Compound, Space group, Case, Functional, Remark, Core-level Zn 2p binding-energy shift (relative to the perfect crystal) [eV]
InGaZnO4, P2/m, "In-site vacancy (V_{In}), Ga and Zn ordered in rows, charge -3, on the In site with 6 O at 2.15 to 2.21 Å, atom: Zn with 5 O at 1.88 to 2.39 Å, 3.5 Å from the defect", PBEsol ΔSCF on r2SCAN geometries, "such values missed their lab check, which had only other elements", -0.89